r²SCAN+rVV10 gives the reaction H* + H* → H2(g) (recombinative desorption) at two bonded surface atoms (Ga-H and N-H) on otherwise clean In₀.₂₅Ga₀.₇₅N(101̄0) surface (1.39 nm² cell) (remark: one random arrangement of the alloy) a q_Bader of the reacting Ga atom at the TS of 1.62 e and a q_Bader of the reacting N atom at the TS of -1.55 e. r²SCAN+rVV10 predicts that an N DB with two Ga back bonds and one Al back bond near the SiO₂/Al₀.₂₅Ga₀.₇₅N interfaces on the polar faces (0.8 Å into the Al0.25Ga0.75N from interface 2, the N face, (000-1), of Al0.25Ga0.75N against SiO2, total charge 0, reaction: N• + H2 → N-H + H) (remark: one path at one site in one model; not checked against measurements) has an ETS relative to neutral DB + H₂(g) of 0.45 eV, an energy of the final state with respect to the neutral dangling bond plus free H₂ of -0.25 eV and a reaction energy at infinite separation of reactants and products of -0.28 eV. r²SCAN+rVV10 predicts that the reaction O-H* + ZnEt2 → O-ZnEt* + C2H6 (first ligand exchange) on hydroxylated ZnO (wurtzite) (0001), 5.6 bridging OH/nm^2 (1.08 nm² cell) (remark: not checked against measurements; the polar slab has an unscreened field) has an adsorption energy before reaction (negative if bound) of -1.46 eV, an overall reaction energy at the best site found, separated reactants to separated products of -1.53 eV and a reaction energy ΔE, separated reactants → adsorbed products (before desorption) of -1.91 eV. rev-vdW-DF2 gives the dissociation of adsorbed CH₂CH into adsorbed CH₂C and adsorbed H on the Ru/Si-terminated (110) surface of CsCl-type RuSi (remark: not checked against measurements) a ΔEr (each adsorbed species calculated separately) of 0.04 eV.